Crystal  System  Functional  Remark  Result
N dangling bond backed by two Si, with the N replaced by O, near the interface of Si$_{3}$N$_{4}$ on polar GaN  2.5 Å into amorphous Si$_{3}$N$_{4}$ from interface 2 (N face, (000$\bar{1}$), of GaN)  DFT (r2SCAN)  one site in one model; one charge is only metastable; the glass itself may hold the carrier; the same calculation in HSE06 missed its lab check  defect transition level (-1/-2) above E$_{V}$ of GaN 3.08 eV
near-interface H interstitial at SiO$_{2}$ on GaN(1$\bar{1}$00)  distance to interface 1 = 2.1 Å, in a-SiO$_{2}$, CN(O) = 1 at q = +1, CN(Ga) = 1 at q = -1  TASK  one site in one model; a metastable level in HSE06; the H stays a proton, with its electrons on the stack's own atoms; its depth differs with its charge; the same calculation in HSE06 missed its lab check  defect transition level (0/-1) above E$_{V}$ of GaN 2.78 eV
Ga vacancy near the interface of coherently strained Al$_{0.25}$Ga$_{0.75}$N on GaN(0001)  1.6 Å deep on the Al$_{0.25}$Ga$_{0.75}$N side of interface 1 with Ga-polar (0001) GaN, 4 N neighbours  TASK  one site in one model; a metastable level in HSE06; a broken-symmetry spin state; the same calculation in HSE06 missed its lab check  defect transition level (+1/0) above E$_{V}$ of GaN 0.01 eV
Ga vacancy near the GaN(0001)/HfO$_{2}$ interface  0.9 Å into GaN from interface 1, Ga-polarity (0001) face of GaN touching HfO$_{2}$, 3 bonds to N and 1 to O  hybrid DFT (HSE06)  one site in one model; a metastable level; this method missed its lab check  defect transition level (-1/-2) above E$_{V}$ of GaN 1.64 eV; E$_{CBM}$(GaN) − ε(-1/-2) 1.57 eV; (-1/-2) charge transition level above the VBM of amorphous HfO$_{2}$ 2.70 eV; thermodynamic transition level (-1/-2), energy below the conduction band minimum of amorphous HfO$_{2}$ 2.86 eV
N-vacancy defect near the interface between Al$_{2}$SiO$_{5}$ and GaN(0001)  GaN side of interface 2, the N-face (000$\bar{1}$) of GaN facing Al$_{2}$SiO$_{5}$, 6.1 Å in, 4 Ga neighbours  hybrid DFT (HSE06)  one site in one model; not converged with the cell's size; an unsure charge correction; this method missed its lab check  defect transition level (+3/+1) above E$_{V}$ of GaN 0.90 eV; E$_{CBM}$(GaN) − ε(+3/+1) 2.31 eV; (+3/+1) charge transition level above the VBM of amorphous Al$_{2}$SiO$_{5}$ 1.85 eV; thermodynamic transition level (+3/+1), energy below the conduction band minimum of amorphous Al$_{2}$SiO$_{5}$ 3.86 eV
V_O + H near the Al$_{2}$O$_{3}$/GaN(0001) interface  1.1 Å into amorphous Al$_{2}$O$_{3}$ from interface 2 (N face, (000$\bar{1}$), of GaN)  HISS  one site in one model; one charge is only metastable; the passivant doesn't stay bonded at the defect; includes a wider rearrangement of the stack; its depth differs with its charge; the same calculation in HSE06 missed its lab check  defect transition level (+1/0) above E$_{V}$ of GaN 4.18 eV